Crystal & Symmetry & Method & net spin moment with SOC [μB per formula unit] \\
\hline
Ir$_{2}$SrZn & R-3m, no. 166 & r2SCAN & 0.27 \\